Li₂MnO₂F (Cc, monoclinic), (010) surface, film 4.4 angstroms in thickness by DFT-PBEsol -> net moment 0.67 μB per atom
CaMnFeP₂ (I4̄m2, tetragonal) by AM05 -> density of states within about 0.2 eV of the Fermi level 0.873 states/eV per atom
InGaSe2 (P4/mmm) by DFT (r2SCAN) -> lattice constant a 4.025 Å, lattice constant c 5.688 Å
CrMnTe₂ (P4/mmm, tetragonal), (110) surface, film 11.5 angstroms in thickness by DFT-PBE -> density of states within about 0.2 eV of the Fermi level 0.518 states/eV per atom, spin polarisation near the Fermi level 31.13 %, largest spin moment on one atom 4.109 μB